{"compound": "Na2ThAs2", "space_group": "P-3m1, trigonal", "system": "+2.4% biaxial strain in the (11-20) plane, other dimensions held", "method": "hybrid DFT (HSE06)", "remark": "without LO-TO splitting", "highest Γ-point phonon frequency [cm-1]": 186}
{"compound": "CsClF6", "space_group": "R-3", "method": "hybrid DFT (HSE06)", "calculated band gap [eV]": 4.59}
{"compound": "ZrRu2In", "space_group": "Fm-3m, cubic", "method": "hybrid DFT (HSE06)", "remark": "doubtful: it includes the strain energy of another functional's geometry", "ΔE_f [eV per atom]": -0.57}
{"compound": "SrCaAgP", "space_group": "F-43m", "method": "PET-OMAD-S (machine-learned potential)", "volume [A^3/atom]": 23.8}